Si(100) 2×1 with both atoms of every dimer bearing one F, etch step (*Si)2SiF2 + HF(g) → (*Si)SiF3 + *SiH (HF breaking the Si-Si back bond; once the site has reacted with 1 F2), 1.18 nm² surface cell; transition-state theory on r²SCAN+rVV10 (remark: this method missed its lab check on barriers); log10 of the pseudo-first-order rate constant in s⁻¹ per free site, from the gas at 1 Torr and 25 °C: -13.3; log10 of the pseudo-first-order rate constant in s⁻¹ per free site, from the gas at 1 Torr and 250 °C: -6.5; log10 of the pseudo-first-order rate constant in s⁻¹ per free site, from the gas at 1 Torr and 600 °C: -2.7; base-10 logarithm of the forward rate constant in s⁻¹ at 25 °C, with the adsorbed state as the initial state: -9.3; base-10 logarithm of the forward rate constant in s⁻¹ at 250 °C, with the adsorbed state as the initial state: -0.1; base-10 logarithm of the forward rate constant in s⁻¹ at 600 °C, with the adsorbed state as the initial state: 4.7